[DFT-r2SCAN] In-Zn-O in the amorphous phase (In:Zn at. ratio 1:2), In atom (bonded to 6 O; 3.62 Å from the defect) at an O vacancy holding one H (charge -1; as H on metal; the missing O was bonded to 1 In and 2 Zn; nearest metals Zn at 1.8 Å, Zn at 2.0 Å, In at 2.2 Å, In at 3.2 Å and Zn at 3.3 Å) (remark: such values missed their lab check, which had only other elements; a learned potential made the glass; it may ionize in a larger cell; metals trap two of the electrons, and in HSE06 such forms are almost never as stable as charge +1): ¹¹⁵In quadrupole coupling C_Q (eQV_zz/h) = 122 MHz, asymmetry parameter of the nuclear quadrupole interaction = 0.29
[DFT-r2SCAN] amorphous In-Ga-Zn oxide (In:Ga:Zn = 2:1:1), In atom (bonded to 5 O; 3.20 Å from the defect) at interstitial H (charge +1; as a hydroxyl; nearest metals Zn at 2.6 Å, In at 2.6 Å, In at 2.6 Å, Zn at 3.0 Å and Ga at 3.0 Å) (remark: such values missed their lab check, which had only other elements; a learned potential made the glass): ¹¹⁵In quadrupole coupling C_Q (eQV_zz/h) = -314 MHz, asymmetry parameter of the nuclear quadrupole interaction = 0.44
[DFT-r2SCAN] non-crystalline InGaZnO4, In atom (bonded to 5 O and 1 H; to 6 O without the defect; 2.03 Å from the defect) at an O vacancy holding one H (charge -1; as H on metal; the missing O was bonded to 2 In and 2 Zn; nearest metals Zn at 1.6 Å, Zn at 2.2 Å, In at 2.3 Å, In at 2.6 Å and Zn at 3.1 Å) (remark: such values missed their lab check, which had only other elements; a learned potential made the glass; it may ionize in a larger cell; metals trap two of the electrons, and in HSE06 such forms are almost never as stable as charge +1; includes a lasting rearrangement of the glass): ¹¹⁵In quadrupole coupling C_Q (eQV_zz/h) = 245 MHz, asymmetry parameter of the nuclear quadrupole interaction = 0.42
[LAK on r2SCAN geometries] amorphous In-Zn oxide (In:Zn = 1:3), In atom (bonded to 6 O at 2.14 to 2.36 Å), defect-free, quenched sample 4 (remark: such values missed their lab check, which had only other elements; a learned potential made the glass): ¹¹⁵In quadrupole coupling C_Q (eQV_zz/h) = -175 MHz